Calculations on Fe6AlSi (P-6m2) with PBEsol+SOC yield a density of states within about 0.2 eV of the Fermi energy of 0.945 states/eV per atom, a highest spin magnetic moment among all atomic sites of 2.010 μ_B and a maximum magnitude of the site-projected orbital moment of 0.053 μ_B.
With DFT-PBEsol, we obtain for SnSi4CGe4 (#119) (+4.5% shear strain between [110] and [001]) a density of states within about 0.2 eV of the Fermi energy of 0.205 states/eV per atom, an elastic strain energy of 7.295 meV per atom and a shear stress of 2.596 GPa.
Calculations on ZrAgZn (P-62m) with DFT (r2SCAN) yield a density of states within about 0.2 eV of the Fermi energy of 0.757 states/eV per atom.
Calculations on VSb2S6 (R3) with PBEsol+SOC yield a density of states within about 0.2 eV of the Fermi energy of 0.388 states/eV per atom.
Calculations on Zr3SnN (#63) with HISS yield a density of states within about 0.2 eV of the Fermi energy of 0.344 states/eV per atom.
Calculations on TiTe5 (#65) with DFT (r2SCAN) (remark: doubtful) yield a density of states within about 0.2 eV of the Fermi energy of 0.609 states/eV per atom.
With DFT (LDA), we obtain for NbS2 (#166) (+4.5% uniaxial strain along [1-100]) a density of states within about 0.2 eV of the Fermi energy of 0.654 states/eV per atom and a ⟨vF⟩ of 4.117 10⁵ m/s.
With DFT (r2SCAN), we obtain for TaIr2 (Cmmm) (-1.5% uniaxial strain along [100]) a density of states within about 0.2 eV of the Fermi energy of 0.444 states/eV per atom, an elastic strain energy of 3.847 meV per atom and a uniaxial normal stress (compression negative) of -5.102 GPa.